First-principles data

formula & space group & functional & result \\
\hline
AgHgNpCl$_{6}$ & P312, trigonal & HSE06 & calculated smallest valence-to-conduction band separation at the same k-point 1.63 eV \\
Ta5Ru4Rh & P4/mmm & r2SCAN & bulk modulus B 259 GPa \\
Fe$_{2}$Ni$_{8}$Cu & C2/m, monoclinic & r2SCAN & ⟨q$_{Bader}$⟩(Fe) 0.50 e; ⟨q$_{Bader}$⟩(Ni) -0.11 e; ⟨q$_{Bader}$⟩(Cu) -0.10 e \\
CsRbSnTe2Se & C2/m & r²SCAN+rVV10 & ΔE$_{f}$ -0.91 eV/atom \\
Nb2Fe3Ni & P63/mmc & r2SCAN & Nb 4d projected DOS at the Fermi level (states/eV per Nb atom) 1.09; Fe 3d projected DOS at the Fermi level (states/eV per Fe atom) 0.65; Ni 3d projected DOS at the Fermi level (states/eV per Ni atom) 0.95 \\
Cs2TlFeF6 & Fm-3m & r²SCAN with spin–orbit coupling & MAE density -0.028 MJ/m³; anisotropy energy E$_{ani}$ -0.035 meV per magnetic atom \\
Mg3ZrAu4 & P4/mmm & r2SCAN & ΔE$_{f}$ -0.60 eV/atom \\
AuInSb2 & P2/m & r²SCAN+rVV10 & single-crystal elastic constant C11 68.7 GPa; single-crystal elastic constant C12 46.7 GPa; single-crystal elastic constant C13 43.5 GPa; single-crystal elastic constant C22 103 GPa; single-crystal elastic constant C23 31.3 GPa; single-crystal elastic constant C33 44.3 GPa \\